* Ru6Pt [No. 12], neutral C in an interstitial position (C_{i}), 35-atom cell: HSEsol D(E) averaged from about 0.4 eV below to about 0.4 eV above EF 0.734 states/eV per atom
* Ta10Ge7 [No. 162], substitutional Zn impurity at the Ge site (ZnGe) (6-fold site), 1 in 14: r2SCAN meta-GGA D(E) averaged from about 0.4 eV below to about 0.4 eV above EF 0.432 states/eV per atom
* Ta3Nb5P8 [Cm], Bi substituting for P (site 4 of 8), 1 in 16: r2SCAN meta-GGA D(E) averaged from about 0.4 eV below to about 0.4 eV above EF 0.217 states/eV per atom
* α-Ti [No. 194], substitutional Ga (GaTi), 1 in 36: r2SCAN meta-GGA D(E) averaged from about 0.4 eV below to about 0.4 eV above EF 1.107 states/eV per atom
* Ti6PdSb2 [No. 157]: r²SCAN-L D(E) averaged from about 0.4 eV below to about 0.4 eV above EF 0.917 states/eV per atom
* Y2Ir5P2 [P4/mmm], neutral Ir vacancy (12-fold site), 36-atom cell: r2SCAN meta-GGA D(E) averaged from about 0.4 eV below to about 0.4 eV above EF 0.352 states/eV per atom
* Nb5Ir7 [No. 25]: MS0 D(E) averaged from about 0.4 eV below to about 0.4 eV above EF 0.776 states/eV per atom
* Y6ZnSe5 [No. 12], neutral vacant Se site (VSe) (site 2 of 3), 36-atom cell: HSE12s D(E) averaged from about 0.4 eV below to about 0.4 eV above EF 0.337 states/eV per atom
* BaGa3Si [No. 107], neutral antisite Si on the Ga sublattice (SiGa) (4-fold site), 45-atom cell: HSE06 hybrid DFT D(E) averaged from about 0.4 eV below to about 0.4 eV above EF 0.224 states/eV per atom
* Sc10Ge4N3 [I4/mmm], neutral Ge vacancy (12-fold site), 34-atom cell: OFR2 D(E) averaged from about 0.4 eV below to about 0.4 eV above EF 0.689 states/eV per atom
* Ca4YSe5 [I4/mmm], neutral Ca vacancy (site 2 of 2), 30-atom cell: DFT (PBEsol) D(E) averaged from about 0.4 eV below to about 0.4 eV above EF 0.100 states/eV per atom
* Hf3Rh3Ni2B [No. 189], neutral antisite Rh on the Ni sublattice (RhNi), 27-atom cell: SG4 D(E) averaged from about 0.4 eV below to about 0.4 eV above EF 0.480 states/eV per atom
* MnNi6Zn [No. 123], neutral antisite Ni on the Mn sublattice (NiMn), 32-atom cell: DFT (PBEsol) D(E) averaged from about 0.4 eV below to about 0.4 eV above EF 1.193 states/eV per atom, near-EF spin polarization -20.69 %, net spin magnetic moment per cell 19.95 μB, highest spin magnetic moment among all atomic sites 2.965 μB
* L12 TaCo3 [Pm-3m], Sb substituting for Ta, 1 in 8: HSE06 hybrid DFT D(E) averaged from about 0.4 eV below to about 0.4 eV above EF 0.343 states/eV per atom
* NbWMoSe6 [No. 8], substitutional Bi impurity at the Se site (BiSe) (site 3 of 6), 1 in 18: HSE06+D3(BJ) D(E) averaged from about 0.4 eV below to about 0.4 eV above EF 0.257 states/eV per atom
* Ti2CSi MAX phase, substitutional Ga impurity at the Si site (GaSi), 1 in 8: r2SCAN meta-GGA D(E) averaged from about 0.4 eV below to about 0.4 eV above EF 0.361 states/eV per atom
* Fe9Co2Pt [No. 123]: optB88-vdW D(E) averaged from about 0.4 eV below to about 0.4 eV above EF 0.716 states/eV per atom, near-EF spin polarization -31.56 %, highest spin magnetic moment among all atomic sites 2.714 μB
* BaMg5Al2 [No. 71]: optB88-vdW D(E) averaged from about 0.4 eV below to about 0.4 eV above EF 0.390 states/eV per atom
* V5GaGe2 [No. 15], neutral antisite Ge on the vanadium sublattice (Ge_{V}) (6-fold site), 32-atom cell: r2SCAN meta-GGA D(E) averaged from about 0.4 eV below to about 0.4 eV above EF 0.756 states/eV per atom
* Ti4AlGeC2 [P-6m2], neutral Ge vacancy, 32-atom cell: DFT (PBEsol) D(E) averaged from about 0.4 eV below to about 0.4 eV above EF 0.482 states/eV per atom
* Ti2ZnN [P63/mmc], B substituting for N, 1 in 8: r²SCAN+SOC D(E) averaged from about 0.4 eV below to about 0.4 eV above EF 0.517 states/eV per atom
* La2Pt6Zn [No. 164]: r2SCAN meta-GGA D(E) averaged from about 0.4 eV below to about 0.4 eV above EF 0.340 states/eV per atom
* B11 TiAu [No. 129], substitutional Sn impurity at the Ti site (SnTi), 1 in 16: r²SCAN+SOC D(E) averaged from about 0.4 eV below to about 0.4 eV above EF 0.548 states/eV per atom
* LaMo2Si2C [P4/mmm]: r2SCAN meta-GGA D(E) averaged from about 0.4 eV below to about 0.4 eV above EF 0.469 states/eV per atom